Computed values

HSE06 + transition-state theory with r2SCAN prefactors run on interstitial H in amorphous InGaZnO4 of low density (5.24 g/cm³), 168-atom sample no. 1 (remark: a learned potential made the glass; the activation energy is too high, to judge by measurements) finished: log10 of the defect's diffusivity in cm²/s (at 100 °C, Fermi level at the conduction band minimum, with trapping at charge -1) = -17.5, log10 of the defect's diffusivity in cm²/s (at 200 °C, Fermi level at the conduction band minimum, with trapping at charge -1) = -14.1, log10 of the defect's diffusivity in cm²/s (at 300 °C, Fermi level at the conduction band minimum, with trapping at charge -1) = -11.9, log10 of the defect's diffusivity in cm²/s (at 400 °C, Fermi level at the conduction band minimum, with trapping at charge -1) = -10.3